First-principles data

Se6SiSn2 [No. 148], lattice parameters set to Sn2GeSe6 values; rVV10; lowest optical-branch frequency at the BZ center (negative for an imaginary mode) 53.48 cm⁻¹
Ba2Mn2O8Sr [No. 166], (0001) plane strained biaxially by +1.5%, remaining dimensions unchanged; PBEsol; lowest optical-branch frequency at the BZ center (negative for an imaginary mode) -57.16 cm⁻¹
AlAs4In4P [No. 160], under uniaxial strain of -2% in the [11-20] direction; r²SCAN; lowest optical-branch frequency at the BZ center (negative for an imaginary mode) 34.27 cm⁻¹
NaCl-type indium monoselenide, biaxially strained by +0.75% in the (001) plane; optB88-vdW; lowest optical-branch frequency at the BZ center (negative for an imaginary mode) 83.79 cm⁻¹
Ag2GaSr [No. 166], under uniaxial strain of -1.6% in the [1-100] direction; PBEsol; lowest optical-branch frequency at the BZ center (negative for an imaginary mode) 47.31 cm⁻¹
CuGaO6W2 [No. 146]; PBEsol; lowest optical-branch frequency at the BZ center (negative for an imaginary mode) -163.6 cm⁻¹
Ba5OSb2Se [No. 123]; HSE06; lowest optical-branch frequency at the BZ center (negative for an imaginary mode) -60.02 cm⁻¹
As3BGaIn [No. 8]; PET-MAD-S 1.6 (machine-learned potential); lowest optical-branch frequency at the BZ center (negative for an imaginary mode) 68.82 cm⁻¹; mean κ_lat (T = 300 K) 20.12 W m-1 K-1; Tr(κL)/3 at 300 K with zero isotopic mass variance 20.33 W m-1 K-1
PSSe2Zn [No. 2]; MACE-MPA-0+D3(BJ) (machine-learned potential); lowest optical-branch frequency at the BZ center (negative for an imaginary mode) 52.95 cm⁻¹
LuPPt [No. 187], lattice parameters set to YPtP values; PBEsol; lowest optical-branch frequency at the BZ center (negative for an imaginary mode) 49.16 cm⁻¹
CdPb2S5Sn2 [No. 166]; PET-MAD-S 1.6 (machine-learned potential); lowest optical-branch frequency at the BZ center (negative for an imaginary mode) 30.06 cm⁻¹
ZnSbO2F [P21/m]; rVV10; lowest optical-branch frequency at the BZ center (negative for an imaginary mode) 75.74 cm⁻¹